{"formula": "Hf2PdCu2", "sg": "No. 127", "case": "(100) facet, thickness t = 6.8 Å", "xc": "r²SCAN", "γ_surf [J m-2]": 2.02}
{"formula": "NdAlH6", "sg": "No. 166", "case": "(11-20) facet, thickness t = 15.7 Å", "xc": "PBEsol+SOC", "remark": "doubtful", "γ_surf [J m-2]": 0.51}
{"formula": "Pb2PdCl6", "sg": "No. 14", "case": "(001) facet, thickness t = 8.1 Å", "xc": "r2SCAN+rVV10", "remark": "doubtful: it includes the strain energy of another functional's geometry", "γ_surf [J m-2]": 0.28}
{"formula": "ZrTi2Nb6", "sg": "No. 12", "case": "(010) facet, thickness t = 6.9 Å", "xc": "GGA-PBEsol", "γ_surf [J m-2]": 2.07}
{"formula": "Co2Pt2Cu3", "sg": "C2/m", "case": "(001) surface, 11.9 Å film", "xc": "HSE06", "remark": "doubtful: it includes the strain energy of another functional's geometry", "γ_surf [J m-2]": 1.62}
{"formula": "MgRu2Ge2", "sg": "No. 139", "case": "(100) facet, thickness t = 4.2 Å", "xc": "HSE06", "remark": "doubtful: it includes the strain energy of another functional's geometry", "γ_surf [J m-2]": 1.81}
{"formula": "MgSi2O5", "sg": "Cmcm", "case": "(001) surface, 19.2 Å film", "xc": "r²SCAN", "γ_surf [J m-2]": 0.91}
{"formula": "Mg2RuH6", "sg": "No. 225", "case": "(111) facet, thickness t = 15.2 Å", "xc": "HSE06", "γ_surf [J m-2]": 0.49}